Calculated properties

Calculations on Sc2GaN3 (I4/mmm) with GGA-PBEsol yield a C33 of 366.4 GPa, a C44 of 155.4 GPa, a Poisson's ratio (Hill) of 0.220, an isotropic aggregate VP of 8.793 km s⁻¹, an isotropic aggregate VS of 5.268 km s⁻¹ and a Debye temperature from elastic constants of 787.2 K.